Formula	Symmetry	Functional	Magnetization M [Bohr magnetons per atom]
RbK2VSe3S	Pnma	r2SCAN+rVV10	0.00